{"formula": "gaseous RuMeF3", "case": "name: trifluoro(methyl)ruthenium", "xc": "r²SCAN-D4//ωB97X-D3(BJ)", "remark": "not checked against measurements; a ground state's spin is unsure; this method's vertical and adiabatic electronic energies are in an impossible order, so at least one is poor", "vertical ionisation energy (VIE) [eV]": 9.65}
{"formula": "hydroxylated (001) face of monoclinic-phase HfO₂ bearing 7.6 bridging OH groups per square nanometer", "case": "surface Hf atom (bonded to 6 O, and to F of the adsorbate; 1.0 Å below the adsorbate-free surface's top heavy atom; Hf-O 2.00 to 2.36 Å, Hf-adsorbate F 1.97 Å) beside reacted NF3 (split into NO (with O from the slab, on O) and 3 × F (on Hf)), θ = 0.95 nm⁻²", "xc": "r²SCAN ΔSCF on r²SCAN+rVV10 geometries", "remark": "its lab check passed, but had no case like this; other products may be lower; less sure for a transition metal in a compound", "ΔBE(Hf 4f7/2) vs. the substrate peak [eV]": -0.12, "initial-state contribution to the Hf 4f7/2 core-level shift relative to the substrate peak [eV]": -0.45, "relaxation contribution to the Hf 4f7/2 chemical shift with respect to the substrate peak [eV]": 0.33}
{"formula": "reaction Ni(acac)* → Ni* + acac* on Si-terminated NiSi2(111)", "case": "acac: acetylacetonate", "xc": "rev-vdW-DF2", "remark": "this method missed its lab check", "reaction barrier measured from the adsorbed reactant [eV]": 0.26}
{"formula": "a-Si₃N₄ (4.3 F nm⁻², 4.3 NH nm⁻²)", "case": "etch step (*N)2(*NH)SiF + HF(g) + HF(g) → (*N)(*NH)SiF2 + *NH + HF(g) (HF breaking the Si-N back bond (to *N), with a second HF as the proton's relay), cleavage of the 1.80 Å bond of the Si initially coordinated by F at 1.59 Å and N at 1.69, 1.80 and 1.84 Å, cell area 1.16 nm²", "xc": "r²SCAN+rVV10", "remark": "one patch of a glass that a learned potential made; one site of one small amorphous model; the surface is metastable, as it has a lower form", "ΔE_ZPE, adsorbed reactant to TS [eV]": -0.05, "zero-point correction to the barrier measured from the separated reactants [eV]": 0.10, "change in zero-point energy on co-adsorption of the two molecules before they react [eV]": 0.15}
{"formula": "amorphous InGaZnO₄ with an areal OH density of 6.9 groups/nm²", "case": "reaction O-Hf(C5H5)(NMe2)2* + H2O → O-Hf(C5H5)(NMe2)(OH)* + HNMe2 (co-reactant's ligand exchange; following O-H* + HfCp(NMe2)3 → O-Hf(C5H5)(NMe2)2* + HNMe2; the grafted Hf is bonded to two O of the surface), periodic surface cell, 1.16 nm²", "xc": "r²SCAN+rVV10", "remark": "one patch of a glass that a learned potential made; the saddle may be that of another motion", "change in activation energy on including ZPE, with the adsorbed state as the initial state [eV]": -0.08, "difference in zero-point energy between the transition state and the separated reactants [eV]": 0.04}
{"formula": "gas-phase dissociation AlMe2(iPr-amd) → AlMe2 + iPr-amd", "case": "iPr-amd: N,N'-diisopropylacetamidinato", "xc": "ωB97M-V//ωB97X-D3(BJ)", "remark": "not checked against measurements", "ΔE_diss(0 K) [eV]": 5.32}
{"formula": "titanium trialuminide (TiAl₃)", "sg": "I4/mmm", "case": "antimony impurity atoms dissolved, element-rich limits at μ_i = μ_i(pure element) or where a vacancy formation energy reaches zero, other compounds neglected", "xc": "optB86b-vdW on r²SCAN geometries", "remark": "the same calculation in r2SCAN missed its lab check; this route is in doubt", "Ti-rich equilibrium activation enthalpy of diffusion via V_Al, with its most stable site as the zero of energy [eV]": 2.38, "Al-rich equilibrium activation enthalpy of diffusion via V_Al, with its most stable site as the zero of energy [eV]": 2.92}
{"formula": "otherwise H-covered Ge(001)-2×1", "case": "reaction Ge2H6(g) → GeH3* + GeH3* (dissociative adsorption; GeH3 goes to the Ge atom and GeH3 to the Sn atom) at neighbouring atoms of two dimers in one row (bare Ge and bare Sn), 2.56 nm² cell", "xc": "HSE06-D3(BJ)//r²SCAN+rVV10 with a ωB97M-V cluster correction", "remark": "r2SCAN+rVV10 missed its lab check on barriers; a lower path may exist", "forward reaction barrier from the adsorbed state [eV]": 1.16, "transition-state energy relative to the separated reactants [eV]": 0.51, "reverse barrier [eV]": 2.79, "energetic span of the reaction path (largest rise from any state to a later one) [eV]": 1.16}
{"formula": "(101)-oriented α-cristobalite SiO₂ with a single-silanol surface concentration of 4.9 × 10¹⁴ cm⁻²", "case": "Fe atom (in FeHO; bonded to O, and to 2 O of the surface) of the adsorbed product of the step O-Fe(C5H5)* + H2O → O-Fe(OH)* + CpH (earlier: FeCp2 binds at O-H and loses Cp as CpH), θ = 0.61 nm⁻²", "xc": "r²SCAN on r²SCAN+rVV10 geometries", "remark": "the product may have lower forms; less sure, as electrons probably drifted into a level that the hole pulls down", "Bader charge on core-ionised Fe, counting the hole's positive charge [e]": 1.56, "spin moment on the iron atom in the core-hole final state [μB]": 2.87, "number of electrons gained by the adsorbate on core-hole formation from Bader analysis, which overestimates the charge transfer": 0.55}
{"formula": "clean (100) facet of the cubic polymorph of TaN (distorted structure)", "case": "surface N atom (bonded to 4 Ta, and to Zr of the adsorbate; 0.3 Å above the adsorbate-free surface's top heavy atom) beside intact adsorbed ZrCp(NMe2)3, θ = 0.65 nm⁻²", "xc": "r²SCAN+rVV10", "remark": "the thin slab distorts; the surface is metastable, as it has a lower form", "N-Ta bond length (min) [Å]": 2.11, "longest N–Ta bond length [Å]": 2.39, "r(N_surf–Zr_ads) [Å]": 2.11}
{"formula": "amorphous In₂O₃", "case": "O atom (bonded to 3 In; to 4 In without the defect; 3.63 Å from the defect) at interstitial H (charge +1; as a hydroxyl; nearest metals In at 2.4 Å, In at 2.7 Å, In at 2.7 Å, In at 2.8 Å and In at 2.8 Å)", "xc": "r²SCAN", "remark": "not checked against measurements; a learned potential made the glass; without the cell's charged background, about 0.2 eV higher per unit of positive charge; with the core hole its sign may differ", "initial-state contribution to the O 1s binding energy shift from the average over O atoms in the defect-free film [eV]": 0.03, "O 1s binding energy shift without final-state effects, relative to the same atom in the absence of the defect [eV]": 0.02}
{"formula": "In-Ga-Zn oxide (amorphous, 1:3:6 metal atomic ratio)", "case": "Ga atom (bonded to 4 O; 3.44 Å from the defect) at interstitial H (charge -1; as H on metal; nearest metals Zn at 1.6 Å, Zn at 1.8 Å, Ga at 2.5 Å, Zn at 3.1 Å and Zn at 3.3 Å)", "xc": "LAK on r²SCAN geometries", "remark": "such values missed their lab check; a learned potential made the glass; usually not the lowest form at this charge", "⁷¹Ga quadrupolar coupling constant C_Q [MHz]": 15.6}
{"formula": "otherwise H-terminated Si(110)", "case": "band of the symmetric B-Cl stretch of Cl bonded to B (mixed with the motion of the slab's own bonds; Si-B stretch of B bonded to two Cl and Si; the lower in wavenumber of 2 such; one mode per cell) at the reacting site after the step BCl3(g) → BCl2* + Cl* (at two bonded surface atoms (bare Si and bare Si)), supercell cross-section 1.3 nm²", "xc": "r²SCAN+rVV10", "remark": "the product may have lower forms; less sure, as it couples to atoms that were held", "harmonic vibrational wavenumber ν̃ [cm^-1]": 434, "harmonic frequency ω of the deuterated analog (D for H) [cm^-1]": 434}
{"formula": "bimolecular gas-phase exchange IrH₂F₄ + BH₃ → IrH₃F₃ + BH₂F", "xc": "ωB97X-D3(BJ)", "new B–F bond length in the second product [Å]": 1.32, "MBO of the newly formed B–F bond in product 2": 1.21, "charge on the boron centre in the second product by Hirshfeld partitioning [e]": 0.26}
{"formula": "alpha-aluminium oxide", "sg": "R-3c", "case": "Ga_Al–La_Al pair, charge -1, spin 1/2, about C1 symmetry, nucleus: O with 2 Al at 1.79 to 1.90 Å, 1 Ga at 2.12 Å and 1 La at 2.13 Å, 2.12 Å from the atom with the most spin", "xc": "PBEsol on HSE06 geometries", "remark": "this charge is never the stable one", "¹⁷O hyperfine coupling (A_xx + A_yy + A_zz)/3 [MHz]": -38.4, "axial component of the ¹⁷O hyperfine tensor, (A∥ − A_iso)/2 [MHz]": -6.33, "¹⁷O NQCC [MHz]": 3.70, "integrated spin magnetization in the atom's Voronoi volume [electrons]": 0.046}
{"formula": "amorphous In-Ga-Zn oxide (In:Ga:Zn = 3:2:1)", "case": "O atom (neighbours Ga at 1.82 Å (which has 4 O), In at 2.15 Å (6 O), In at 2.36 Å (6 O)), defect-free, quenched sample 7, 1 eV broadening, energy scale calibrated to ZnO's measured peak", "xc": "LAK with a full core hole on r²SCAN geometries", "remark": "not checked against measurements; a learned potential made the glass", "absolute height of the 1st of 3 peaks in the oxygen K-edge absorption spectrum [Mb]": 1.20, "O K-edge absorption cross section at the 2nd of 3 peaks [Mb]": 0.61, "peak absorption cross section σ_peak at the oxygen K edge (3rd peak out of 3) [Mb]": 0.56}
{"formula": "4H-carborundum", "sg": "P6₃mc", "case": "point defect Rhᵢ, 4H polytype, charge +1, spin 1, about C3v symmetry, nucleus: Si with 4 C at 1.85 to 1.88 Å, 4.0 Å from the atom with the most spin, mean of 3 alike", "xc": "r²SCAN on HSE06 geometries", "remark": "the ground state is unsure; the isotropic part lacks core polarization", "Fermi-contact hyperfine coupling a for silicon-29 [MHz]": -31.5, "silicon-29 dipolar hyperfine coupling constant (A∥ − A_iso)/2 [MHz]": -3.53}
{"formula": "the reaction CNH* → CN* + H* on Al-terminated Ni2Al3(10-11)", "xc": "RPBE//rev-vdW-DF2", "remark": "not checked against measurements", "Δ_rE for separately adsorbed species [eV]": -0.12}
{"formula": "wurtzite GaN", "sg": "P63mc", "case": "Pd on Ga's site, charge 0, spin 3/2, about C3v symmetry, nucleus: Ga with 4 N at 1.93 to 1.95 Å, 3.2 Å from the atom with the most spin, mean of 3 alike", "xc": "PBEsol on HSE06 geometries", "remark": "the isotropic part lacks core polarization", "isotropic hyperfine parameter a(⁶⁹Ga) [MHz]": -3.58, "⁶⁹Ga anisotropic hyperfine parameter b (A∥ = a + 2b) [MHz]": 1.06}
{"formula": "reaction Al(CH3CH(CH2)CH3)3* → Al(CH3CH(CH2)CH3)2* + CH3CH(CH2)CH3* on Al/Sc-terminated Al3Sc(111) precovered with 2.0 (MeCp) per nm²", "case": "cell cross-section 2.03 nm^2", "xc": "harmonic transition-state theory on rev-vdW-DF2", "remark": "this method missed its lab check on clean surfaces' barriers; the surface itself rearranges; any barrier to entering the layer is left out; may be too fast, as any rise to the separated fragments isn't counted", "log10 of the reactive sticking probability at 300 °C, assuming no blocking by the layer": -0.4}
{"formula": "silicon dangling bond with two O back-bonds and one Si back-bond near the SiO₂/Si(110) interface", "case": "1.4 Å into the amorphous SiO2 from interface 1, total charge 0, reaction: Si-H + HCl → Si-Cl + H2", "xc": "RPBE + transition-state theory with a kT/h prefactor", "remark": "one path at one site in one model; not checked against measurements", "log10 k_f (k_f in s⁻¹, ZPE-corrected) at 125 °C": -2.3, "log10 k_f (k_f in s⁻¹, ZPE-corrected) at 400 °C": 4.1}
{"formula": "a-ZnSnO₃", "case": "one Ne atom, most stable location in one simulation box, center-to-nearest-atom distance in undisturbed glass: 2.29 Å, shortest contact: Ne···O 2.41 Å", "xc": "PBE0-D3(BJ) on r²SCAN+rVV10 geometries", "remark": "not checked against measurements; a learned potential made the glass", "incorporation energy E_inc (free-gas reference, negative means bound) [eV]": 0.65}
{"formula": "bare zinc-blende ZnS(110)", "case": "surface Zn atom (bonded to 3 S, and to O of the adsorbate; 0.3 Å below the adsorbate-free surface's top heavy atom; one of 2 alike) beside intact adsorbed MoO2Cl2, coverage 0.82 per nm²", "xc": "PBEsol ΔSCF on r²SCAN+rVV10 geometries", "remark": "its lab check passed, but had no case like this; its calibration, in a metal, may not carry over", "Zn 2p3/2 binding energy (referenced to the vacuum level of the adsorbate-free surface, calibrated to one measured line) [eV]": 1027.08}
{"formula": "a shorted capacitor of polar (Pca21) ZrO2 (001) between Ti-ended TiN(111) electrodes", "case": "8 cation planes thick, rock-salt TiN strained to fit the film, abrupt single-domain model, polarization counted from cubic fluorite, with 1 O added for each outermost cation at its top interface, at the top electrode", "xc": "LDA on r²SCAN+rVV10 geometries", "remark": "the same calculation in r2SCAN+rVV10 missed its lab check; includes any change in the interface's bonding", "change in electron Schottky barrier height on polarization reversal (P away from minus toward the electrode) [eV]": 0.12}
{"formula": "zinc blende aluminium arsenide", "sg": "F-43m", "case": "Te_As–V_As pair, global-minimum configuration found for each charge state", "xc": "r²SCAN", "remark": "not checked against measurements", "lowest eigenvalue of the elastic dipole tensor in charge state 0 (positive for lattice expansion) [eV]": -11.2, "intermediate eigenvalue of the elastic dipole tensor in charge state 0 (positive for lattice expansion) [eV]": -9.0, "highest principal component of the elastic dipole tensor, P_max (charge state 0, positive for expansion of the host) [eV]": 3.2}
{"formula": "gaseous Ti(CF3)4", "case": "name: tetrakis(trifluoromethyl)titanium", "xc": "ωB97X-D3(BJ)", "ZPVE [eV]": 1.418}
{"formula": "GeH₄/(2×1)-O/W(110) with half a monolayer of threefold-site O", "case": "coverage 0.88 per nm², reacted: split into GeH3 (on W) and H (on W), 1 Ge-H bond opened", "xc": "rev-vdW-DF2", "remark": "not checked against measurements; other products may be lower", "adsorption energy with surface reaction, referenced to the gas-phase molecule (exothermic negative) [eV]": -1.48}
{"formula": "amorphous In-Ga oxide (In:Ga = 1:2)", "case": "Ga atom (bonded to 4 O and 1 H; to 5 O without the defect; 1.89 Å from the defect) at an O vacancy holding one H (charge +1; as H on metal; the missing O was bonded to 1 In and 2 Ga; nearest metals Ga at 1.8 Å, Ga at 1.9 Å, In at 2.1 Å, Ga at 3.0 Å and Ga at 3.3 Å)", "xc": "LAK on r²SCAN geometries", "remark": "such values missed their lab check; a learned potential made the glass", "⁷¹Ga quadrupolar coupling constant C_Q [MHz]": -18.2}
{"formula": "INT3 of Si-N bond cleavage in the Si₃N₄ cluster model SiF₃-NHSiH₃ by H₃PO₄ in aqueous solution", "case": "1 further explicit water, etchant at 1 mol/L, associative path; at this point: adduct", "xc": "ωB97M-V/SMD//B3LYP-D4", "WBI of the Si–N bond to the leaving group": 0.45, "partial charge on the central Si from IAO population analysis [e]": 1.95, "IAO charge on the leaving N [e]": -0.94}
{"formula": "AlH₃F on Al/Ru-terminated RuAl(110)", "xc": "r²SCAN+rVV10//rev-vdW-DF2", "remark": "the same calculation in rev-vdW-DF2 missed its lab check; the slab's lower magnetic state isn't used", "formation energy relative to Al(s), HF(g) and H₂(g) [eV]": -4.28}
{"formula": "zinc-blende InP", "sg": "F-43m", "case": "O on P's site next to S on P's site, charge +1, spin 1/2, about Cs symmetry, nucleus: In with 4 P at 2.55 to 2.58 Å, 4.39 Å from the atom with the most spin, mean of 2 alike", "xc": "HSE06", "remark": "this charge is never the stable one; the isotropic part lacks core polarization", "¹¹⁵In hyperfine A-tensor eigenvalue with the smallest absolute value [MHz]": 99.3, "¹¹⁵In A-tensor principal component (middle in magnitude) [MHz]": 101, "largest-magnitude principal value of the ¹¹⁵In hyperfine tensor [MHz]": 114}
{"formula": "indium zinc oxide (amorphous, 5 In per 1 Zn)", "case": "O atom (bonded to 4 In at 2.12 to 2.24 Å), quenched structure 6, no defects", "xc": "HSE06 on r²SCAN geometries", "remark": "such values missed their lab check; a learned potential made the glass", "¹⁷O quadrupolar coupling constant C_Q [MHz]": -2.28}